Calculations on orthorhombic TiAl3 (Pmmm, No. 47) with SCAN (remark: doubtful) yield an average vF of 4.206 10⁵ m/s. With PBEsol+D3(BJ), we obtain for In2SnPb (I-4m2) (+1% uniaxial strain along [010]) (remark: doubtful) an average vF of 9.641 10⁵ m/s. Calculations on Ba2CoGa (R3m) with r2SCAN+rVV10 (remark: doubtful) yield an average vF of 1.953 10⁵ m/s. With LDA, we obtain for Ba3Y (P-6m2) (remark: doubtful) an average vF of 2.114 10⁵ m/s. With PBEsol, we obtain for orthorhombic RuIr3 (Pmmm, No. 47) (remark: doubtful) an average vF of 5.547 10⁵ m/s. With r2SCAN, we obtain for cubic IrAu3 (Pm-3m, No. 221) (constrained to the IrPd3 lattice) an average vF of 4.809 10⁵ m/s, a Drude plasma energy ħω_p averaged over directions of 6.098 eV and a direction-averaged resistivity scaling figure of merit (ρ0λ) of 8.329 10⁻¹⁶ Ω m². With PBEsol, we obtain for B2 MnPd ([110], [001] shear strain component = +1.8%) (remark: not the ground state; doubtful) an average vF of 4.889 10⁵ m/s. Calculations on trigonal Ti2S (P-3m1, No. 164) with PBEsol (remark: doubtful) yield an average vF of 2.188 10⁵ m/s, a Drude plasma energy ħω_p averaged over directions of 2.139 eV, an ωp (basal plane) of 2.089 eV, a direction-averaged resistivity scaling figure of merit (ρ0λ) of 29.11 10⁻¹⁶ Ω m² and a bulk resistivity × MFP, basal plane of 30.19 10⁻¹⁶ Ω m². Calculations on CaRhP (P-6m2) with PBEsol yield an average vF of 4.767 10⁵ m/s, a Drude plasma energy ħω_p averaged over directions of 5.809 eV, an ωp (basal plane) of 6.903 eV, an unscreened plasma frequency along c of 2.439 eV, a direction-averaged resistivity scaling figure of merit (ρ0λ) of 9.866 10⁻¹⁶ Ω m² and a bulk resistivity × MFP, basal plane of 7.356 10⁻¹⁶ Ω m². With r2SCAN+D3(BJ)-ATM+SOC, we obtain for Au3Zn (Cmmm) (on the lattice of Au3Ag) (remark: doubtful) an average vF of 10.48 10⁵ m/s. Calculations on tetragonal PtGaAgZn (P4mm, No. 99) with HSE03+SOC (remark: doubtful) yield an average vF of 9.560 10⁵ m/s. Calculations on Hf2TaN (Cmmm) with r2SCAN+SOC (remark: doubtful) yield an average vF of 4.339 10⁵ m/s.